DFT results

Compound; Symmetry; Case; Functional; Remark; Electron affinity χ [eV]
ScAg₂InO₄; No. 164; (112̄0) surface, 8.1-Å-thick slab; DFT (r2SCAN); -; 3.8
BaIrGeO6; P312; (11-20) surface, 10.2 Å film; hybrid DFT (HSE06); not the ground state; 5.9